DFT results

We ran ωB97X-D3(BJ) on the reactant complex of the gas-phase protolysis TiCp(OH)Cl2 + H2O → TiCp(OH)2Cl + HCl (singlet) and found that its r(H–Cl) for the bond made in the reaction is 2.72 angstrom and its Mayer bond order of the new H–Cl bond made by the reaction is 0.03.
When the transition state of the gas-phase protolysis WOCl4 + CH3CH2OH → WO(CH3CH2O)Cl3 + HCl (singlet path) is calculated with ωB97X-D3(BJ), the distance between the H and Cl atoms of the bond being made is 1.50 angstrom and the H–Cl Mayer bond order (forming bond) is 0.59.
We ran ωB97X-D3(BJ) on the product complex of the gas-phase silylation MoOCl3 + SiH2Cl2 → MoO(SiHCl2)Cl2 + HCl (doublet) and found that its r(H–Cl) for the bond made in the reaction is 1.29 angstrom and its Mayer bond order of the new H–Cl bond made by the reaction is 0.93.
When the transition state for the gas-phase protolysis reaction NbH₂Cl₃ + H₂ → NbH₃Cl₂ + HCl (singlet path) is calculated with ωB97X-D3(BJ), the distance between the H and Cl atoms of the bond being made is 1.37 angstrom and the H–Cl Mayer bond order (forming bond) is 0.72.
When the Mo(OH)₃Cl···H₂O precursor complex on the gas-phase protolysis pathway to Mo(OH)₄ + HCl (triplet) is calculated with ωB97X-D3(BJ), the r(H–Cl) for the bond made in the reaction is 2.86 angstrom and the Mayer bond order of the new H–Cl bond made by the reaction is 0.00.
When the InCl₂I···HI precursor complex on the gas-phase protolysis pathway to InClI₂ + HCl (singlet) is calculated with ωB97X-D3(BJ), the r(H–Cl) for the bond made in the reaction is 3.10 angstrom and the Mayer bond order of the new H–Cl bond made by the reaction is 0.00.
When the transition state of the gas-phase protolysis SnCl2F2 + HF → SnClF3 + HCl (singlet path) is calculated with ωB97X-D3(BJ), the distance between the H and Cl atoms of the bond being made is 1.49 angstrom and the H–Cl Mayer bond order (forming bond) is 0.57.
We ran ωB97X-D3(BJ) on the YCl₃···CH₃OH precursor complex on the gas-phase protolysis pathway to Y(CH₃O)Cl₂ + HCl (singlet) and found that its r(H–Cl) for the bond made in the reaction is 3.23 angstrom and its Mayer bond order of the new H–Cl bond made by the reaction is 0.00.